DFT results

alpha-Li2O, +1% uniaxial strain along [001] by PET-MAD-S 1.6 (machine-learned potential) → κ_l,avg (300 K) 25.67 W/mK, lattice thermal conductivity perpendicular to the c axis at room temperature 25.05 W/mK, c-axis lattice thermal conductivity at room temperature 26.90 W/mK, isotopically pure lattice thermal conductivity κ_pure at room temperature, averaged over x, y and z 26.89 W/mK
3R-AgAlO2, at 1.5 GPa by PET-OMat-S (machine-learned potential) → κ_l,avg (300 K) 37.69 W/mK, lattice thermal conductivity perpendicular to the c axis at room temperature 39.82 W/mK, c-axis lattice thermal conductivity at room temperature 33.44 W/mK, isotopically pure lattice thermal conductivity κ_pure at room temperature, averaged over x, y and z 38.20 W/mK